First-principles data

CdHg2Zn5Te8 (Pm) by PET-OMat-S (machine-learned potential) → B0 38 GPa
SnBiF (P-6m2) by WC → mean atomic volume 22 Å^3/atom
rhombohedral ordered Ga₀.₈In₀.₂N (#166) by r2SCAN meta-GGA → crystallographic density Dx 7.651 g/cm^3, ⟨dNN⟩ 2.143 Å, a-axis length 3.050 Å, length of lattice vector c 37.49 Å, average of the 6 shortest interatomic distances from the Ga site 2.133 Å
tetragonal ordered Ba₀.₅Ca₀.₅F₂ (#123) by DFT (PBE) → electron effective mass m* 0.61 m_0
orthorhombic chromium molybdenum carbide (CrMoC₂) (#25) by DFT (PBE) → DOS near EF (about ±0.2 eV) 0.278 states/eV per atom, avg. Fermi velocity vF 4.018 10⁵ m/s
trigonal CoAgCu₂Al₆ intermetallic (#156), uniaxial strain ε = +1.6% along [0001] by DFT (PBEsol) (remark: doubtful) → E_strain 2.834 meV per atom
tetragonal SnZn₄SeTe₄ (#99) by DFT (PBE) → formation energy per atom 0.0 eV per atom
hexagonal strontium lead phosphide (SrPbP) (#187) by DFT (PBE) → DOS near EF (about ±0.2 eV) 0.326 states/eV per atom, avg. Fermi velocity vF 6.573 10⁵ m/s
rhombohedral antimony sulfide (Sb₂S₃) (#166), +2.4% (0001) biaxial strain by PET-OMat-S+D3(BJ) (machine-learned potential) → E_strain 6.661 meV per atom, ⟨σ∥⟩ (tension positive) 1.845 GPa
orthorhombic zirconium molybdenum titanium silicide (ZrMoTi₂Si₄) (#47) by PET-OMat-S (machine-learned potential) → softest optical mode frequency at q = 0 (negative if unstable) -123.6 cm-1
monoclinic chromium platinum oxide (CrPtO₂) (#12), -1% (010) biaxial strain by DFT (PBEsol) → magnetization M 0.0 Bohr magnetons per atom
NaLaMoO5 (P4/nmm), at 3 GPa by HSE06@PBE → computed min. direct gap 4.980 eV